HSE06 hybrid DFT run on wurtzite ZnO, Ag atom occupying a Zn lattice site neighboring a N atom occupying an O lattice site (Ag_Zn–N_O), charge +1, spin 1/2, about Cs symmetry, nucleus: O with 1 N at 1.27 Å and 2 Zn at 2.10 Å, 1.27 Å from the atom with the most spin (remark: this charge is never the stable one; the ground state is unsure) finished: principal ¹⁷O hyperfine value (smallest in size) = 33.1 MHz, principal ¹⁷O hyperfine value (middle in size) = -57.4 MHz, principal ¹⁷O hyperfine value (largest in size) = -92.8 MHz, core-polarization part of the isotropic ¹⁷O hyperfine coupling = 56.3 MHz
GGA-PBEsol run on clean Ge(100)-p(2×2) with buckled dimers, band of the antisymmetric deformation of CH3 bonded to N (4 modes per cell) at the reacting site after the step SiMe3(NMe2) → SiMe3* + NMe2*, A_cell = 1.3 nm² (remark: not checked against measurements; the product may have lower forms; rough, from few k-points) finished: infrared intensity (per cell, summed over both in-plane directions) = 300 km/mol
r2SCAN with HSE06 band edges run on GaAl7N8 in Cm, P atom occupying a Ga lattice site (P_Ga), chemically ordered alloy, growth conditions giving the lowest formation energy, Δμ(P) = -0.78 eV, Δμ(Ga) = -0.27 eV with respect to elemental P and Ga (remark: not checked against measurements) finished: formation energy with Fermi level at valence band top (charge -1) = 9.43 eV, formation energy with Fermi level at valence band top (charge -2) = 14.08 eV
GGA-PBEsol run on polar orthorhombic (Pca21) ZrO2 with Ge on 3.12% of the cation sites and Ti on 3.12% of the cation sites, stress-free, one quasi-random Zr30GeTiO64 cell, uniform polarization reversal through the tetragonal structure (remark: the same calculation in r2SCAN+rVV10 missed its lab check; real films switch at far lower fields) finished: intrinsic coercive field from the path's steepest slope (forward) = 7.4 MV/cm, intrinsic coercive field from the path's steepest slope (backward) = 8.1 MV/cm
r2SCAN molecular dynamics run on rearranged form of bare monoclinic HfO2(001), then modified (O replaced by 2 F: 11.4 per nm²), recoil ejection of HfF from the surface, kick along the outward normal to the group HfF as a whole with ligands that it shared with its neighbours, which has 3 Hf-O, 3 Hf-F and 1 F-Hf bonds to the surface and whose Hf lies 1.41 Å below the highest atom, 1.06 nm² cell at 0 K, one trajectory after a recoil of 22.13 eV, the departing fragment being the kicked atoms with any ligands that hung on them, less any that have broken away (remark: may be off, as the trajectory didn't conserve energy well) finished: kinetic energy of the departing fragment along the normal (at 313.66 fs) = 2.00 eV, kinetic energy of the departing fragment along the normal (at 351 fs) = 2.21 eV
LAK on r2SCAN geometries run on amorphous In-Zn oxide (In:Zn = 1:5), O atom (bonded to 4 Zn; 3.49 Å from the defect) at interstitial H (charge -1; as a hydroxyl; nearest metals Zn at 2.4 Å, Zn at 2.6 Å, Zn at 2.7 Å, Zn at 2.9 Å and Zn at 3.0 Å) (remark: such values missed their lab check; a learned potential made the glass; it may ionize in a larger cell; metals trap two of the electrons, and in HSE06 such forms are almost never as stable as charge +1) finished: quadrupole coupling C_Q of ¹⁷O = -1.17 MHz
r2SCAN + T-matrix run on c-BN, Cu in an interstitial position (Cu_i), charge state -1 (remark: not checked against measurements; the defect's scattering is probably a little low; a charged defect's resonance can depend on the cell's size) finished: lowest resonant phonon-scattering frequency (sharp or broad, from the scattering phase shifts) = 5.5 THz
RPBE run on nitrogen dangling bond backed by one aluminum and two gallium atoms in the vicinity of the Al2O3/Al0.25Ga0.75N(0001) interface, 1.1 Å into the Al0.25Ga0.75N from interface 2, the N face, (000-1), of Al0.25Ga0.75N against Al2O3, total charge 0, reaction: N-H → bare N + H on a nearby anion (remark: one path at one site in one model; the end is hardly a minimum; not checked against measurements) finished: reaction energy (final less initial state) = 2.06 eV
r2SCAN on r2SCAN+rVV10 geometries run on Si(100)-(2×1):H with H–Si–Si–H dimers, surface Si atom (bonded to 4 Si, and to Ni of the adsorbate; 1.1 Å below the adsorbate-free surface's top heavy atom) beside the adsorbed product of the step Si-H* + Ni(acac)2 → Si-Ni(acac)* + Hacac, adsorbed at a surface density of 0.85 × 10¹⁴ per cm² (remark: the product may have lower forms) finished: Bader charge of Si (ground state) = -0.06 e, Bader charge of Si (with the core hole, counting its charge) = -1.33 e
RPBE//rev-vdW-DF2 run on CH3O_ads on iridium (100) (remark: the same calculation in rev-vdW-DF2 missed its lab check) finished: formation energy (against CH4(g), H2O(g) and H2(g)) = 1.40 eV
transition-state theory on HSE06-D3(BJ)//r2SCAN+rVV10 run on hydroxylated anatase TiO2(001) surface with a terminal OH density of 4.7 nm⁻², reaction (O)2Ti(NMe2)2* + H2O → (O)2Ti(NMe2)(OH)* + HNMe2 (co-reactant's ligand exchange; following O-H* + Ti(NMe2)4 → O-Ti(NMe2)3* + HNMe2 and then O-H* + O-Ti(NMe2)3* → (O)2Ti(NMe2)2* + HNMe2; the grafted Ti is bonded to two O of the surface), lateral cell area of 1.28 nm² (remark: r2SCAN+rVV10 missed its lab check on barriers; the starting fragment isn't quite the equation's) finished: log10 of the rate of crossing the barrier in s⁻¹ (from the gas at 1 Torr, per free site, 100 °C) = 0.9, log10 of the rate of crossing the barrier in s⁻¹ (from the gas at 1 Torr, per free site, 200 °C) = 0.8, log10 of the rate of crossing the barrier in s⁻¹ (from the gas at 1 Torr, per free site, 300 °C) = 0.8, log10 of the rate of crossing the barrier in s⁻¹ (from the gas at 1 Torr, per free site, 400 °C) = 0.8
r2SCAN+rVV10 run on wurtzite-type ZnO with cadmium substituted on 8.33% of the cation sites, (0001) thin film under +2% biaxial strain, one quasirandom Zn44Cd4O48 supercell (remark: not checked against measurements) finished: longitudinal sound speed along c at open circuit = 5.87 km/s
PBEsol (partly with r2SCAN force constants) + T-matrix run on wurtzite BeO in P63mc, N on O's site, charge -1 (remark: not checked against measurements; the defect's scattering is probably a little low; a charged defect's resonance can depend on the cell's size; the change in the bonds probably reaches beyond the atoms calculated) finished: lowest resonant phonon-scattering frequency (sharp or broad, from the scattering phase shifts) = 18 THz
r2SCAN meta-GGA run on amorphous Ga-Zn oxide (Ga:Zn = 2:1), O atom (bonded to 2 Ga and 2 Zn at 1.85 to 2.36 Å), defect-free, quenched sample 3 (remark: such values missed their lab check; a learned potential made the glass) finished: quadrupole coupling C_Q of ¹⁷O = -4.22 MHz, field-gradient asymmetry η = 0.62
transition-state theory on rev-vdW-DF2//r2SCAN+rVV10 run on otherwise clean 2×1-reconstructed Si(001) with one C atom at the closest like top site that shares no bond with the site, reaction SiH2Cl* → SiHCl* + H* (decomposition of an adsorbed fragment; the group's H moves to a surface Si atom that is three or more bonds from its site, and its Si atom bonds to a surface C atom that is two bonds from its site) at the two atoms of one dimer (Si-SiH2Cl and Si-Cl), lateral cell area of 2.36 nm² (remark: r2SCAN+rVV10 missed its lab check on barriers; a lower path may exist; the reference surface relaxed to a lower form) finished: log10 of the rate constant of crossing the barrier in s⁻¹ (400 °C) = 2.3
rev-vdW-DF2 run on the transition state for diffusion of O into the Si/Ti-terminated Ti5Si3(0001) surface, 2.1 O atoms/nm², between its most stable site on the surface and that up to 2.15 Å deep finished: largest displacement of a host atom = 0.63 Å, strain energy of the host lattice = 0.84 eV
HSE06 at r2SCAN's lattice run on wurtzite GaN in P63mc, Cd on Ga's site next to S on N's site, charge 0, Cs symmetry, local vibrational mode: the highest of 3, in a phonon gap (remark: its lab check passed, but had no case like this) finished: harmonic wavenumber = 426 cm-1
r2SCAN molecular dynamics run on initially clean TiN(100) with 8.4 O atoms added per nm², recoil ejection of O from the surface, single trajectory, topmost O bonded to 2 Ti atoms of the slab and given 11.04 eV of kinetic energy along the outward normal, 0.71 nm² supercell, T = 0 K finished: force pulling the O back (at 51.16 fs) = 0.54 eV/Å, force pulling the O back (at 62.3 fs) = 0.26 eV/Å
r2SCAN on HSE06 geometries run on quartz (SiO2) in P3221, S atom occupying an O lattice site neighboring a Zr atom occupying a Si lattice site (S_O–Zr_Si), charge -1, spin 1/2, about C1 symmetry, nucleus: O with 2 Si at 1.60 to 1.63 Å, 3.64 Å from the atom with the most spin (remark: in a test radical the isotropic part was over 25% off the all-electron value) finished: isotropic ¹⁷O hyperfine coupling a = -36.3 MHz, axial ¹⁷O hyperfine coupling b (A∥ = a + 2b) = -1.64 MHz
HSE06 hybrid DFT run on monoclinic ZrO2 in P21/c, Ti on Zr's site, charge -1, spin 1/2, about C1 symmetry, nucleus: O with 3 Zr at 2.13 to 2.23 Å and 1 Ti at 2.18 Å, 2.18 Å from the atom with the most spin finished: isotropic ¹⁷O hyperfine coupling a = 1.61 MHz, axial ¹⁷O hyperfine coupling b (A∥ = a + 2b) = -2.07 MHz, net spin on the atom (in its Voronoi cell) = 0.014 electrons, net p spin on the atom (in its PAW sphere) = 0.001 electrons
r2SCAN+rVV10 on r2SCAN geometries run on bare (10-10)-oriented AlN surface, recoil ejection of Al from the surface, Al sitting 0.76 Å below the top atom, 4-fold coordinated to substrate N, kicked straight out along the normal, lateral cell area 0.93 nm², 0 K (remark: not checked against measurements) finished: frozen-atom removal energy (to take neutral Al far away with every atom frozen) = 14.04 eV
RPBE//rev-vdW-DF2 run on atomic O adsorbed on Ru(0001) precovered with 1.3 cod per nm², 1.59 nm² cell, cod: 1,5-cyclooctadiene (remark: the same calculation in rev-vdW-DF2 missed its lab check on clean surfaces) finished: formation energy (against H2O(g) and H2(g)) = -0.09 eV
r2SCAN on HSE06 geometries run on HfZrO4 in Pc, N atom occupying an O lattice site neighboring an Y atom occupying a Zr lattice site (N_O–Y_Zr), polar orthorhombic phase, Hf and Zr in alternate (001) planes, charge +3, spin 1/2, on the O site with 1 Hf and 2 Zr at a mean 2.11 Å, about C1 symmetry, nucleus: Zr with 7 O at 2.07 to 2.36 Å, 3.2 Å from the atom with the most spin finished: quadrupole coupling eQVzz/h of ⁹¹Zr = 33.3 MHz, net spin on the atom (in its Voronoi cell) = 0.008 electrons
rev-vdW-DF2 run on Al(MeCp)Cl2 adsorbed on Al-terminated D023-ZrAl3(110) (remark: this method missed its lab check) finished: adsorption energy (negative if bound) = -2.39 eV, formation energy (against Al(s), CH4(g), HCl(g) and H2(g)) = 1.71 eV
PBEsol ΔSCF on r2SCAN+rVV10 geometries run on bare β-Si3N4(0001), C atom (bonded to 2 C and Co) of intact adsorbed dicobalt hexacarbonyl tert-butylacetylene, coverage 0.67 per nm² (remark: its lab check passed, but had no case like this; the surface is metastable, as it has a lower form; partly dissociated, with a bond stretched by over 18%; at best metastable, as a reacted form is lower; a bond of the surface opens) finished: core-level C 1s binding energy (from the vacuum level of the adsorbate-free surface, calibrated to one measured line) = 288.64 eV
rev-vdW-DF2 run on the reaction Rh(EtCp)(chd)* → Rh(cyclo[C(CHCH3)CHCHCHCH])(chd)* + H* on Rh(111) precovered with 1.3 (EtCp) per nm², 1.57 nm² cell, chd: 1,3-cyclohexadiene (remark: this method missed its lab check on clean surfaces' barriers; any barrier to entering the layer is left out) finished: energy of the transition state relative to the gas-phase reactant = -0.77 eV
r2SCAN on HSE06 geometries run on antiferrodistortive SrTiO3, Zn atom occupying a Ti lattice site (Zn_Ti), charge -1, spin 1/2, about C1 symmetry, nucleus: O with 2 Ti at 1.89 to 2.08 Å and 3 Sr at 2.70 to 2.79 Å, 5.1 Å from the atom with the most spin (remark: this charge is never the stable one; some of the distortion may be the host's own; in a test radical the isotropic part was over 25% off the all-electron value) finished: isotropic ¹⁷O hyperfine coupling a = -8.74 MHz, axial ¹⁷O hyperfine coupling b (A∥ = a + 2b) = -8.14 MHz
HSE06 hybrid DFT run on cubic diamond (C), substitutional Mg atom neighboring H in an interstitial position (Mg_C–H_i), M_tot = 1 μ_B at q = 0, M_tot = 0 μ_B at q = -1 (remark: such values missed their lab check) finished: emission width at 0 K (electron capture at charge 0) = 0.30 eV, emission width at 0 K (hole capture at charge -1) = 0.19 eV
r2SCAN+rVV10 run on parallel bilayer MoSi2N4, AbBcBbA BcCaCcB → AbBcBbA CaAbAaC sliding, under -4% biaxial strain, stacking listed bottom to top, anions in uppercase (remark: not checked against measurements) finished: lattice constant (fixed at the lone layer's with this strain) = 2.775 Å, change in the electrostatic potential step (vacuum above minus below) = -163.0 mV, switchable 2D polarization (half the magnitude of the change in the vertical dipole per area) = 0.722 pC/m, interlayer binding energy = 27.04 meV/Å², sliding barrier = 9.23 meV per unit cell, sliding barrier per area = 1.384 meV/Å²
r2SCAN meta-GGA run on GeTe in R3m, polar rhombohedral, tensile loading along [10-1-1] with the other five stress components relaxed finished: lowest phonon frequency (over a small supercell's wavevectors without the translations, negative if imaginary, at 8.8% tensile strain) = 0.88 THz
r2SCAN meta-GGA run on a-Al2O3 between two Mo(110) contacts (6.2 extra O/nm²), Al atom (bonded to 3 O at 1.72 to 1.77 Å and 1 C at 1.89 Å; bonded to the added C; 2.8 Å into the amorphous Al2O3 from the electrode's outer plane) at C on O's site (0.9 Å outside the electrode's outer plane) in a stack (remark: one small model of the interface; the stack has a lower, rebuilt form; includes a wider rearrangement of the stack; atoms move off their sites) finished: Bader charge of Al (ground state) = 2.53 e, gain of electrons on the atom with a core hole (in the bands within about 1 eV of the Fermi level) = 0.01
transition-state theory on RPBE with r2SCAN+rVV10's prefactor run on Ir_1 on Pt(100) (remark: the same calculation in r2SCAN+rVV10 missed its lab check on barriers; functionals disagree on its spin) finished: rate per path of hopping in the easiest direction (25 °C) = 5.5e-10 s⁻¹, rate per path of hopping in the easiest direction (100 °C) = 1.2e-05 s⁻¹, rate per path of hopping in the easiest direction (250 °C) = 1.1 s⁻¹, rate per path of hopping in the easiest direction (400 °C) = 620 s⁻¹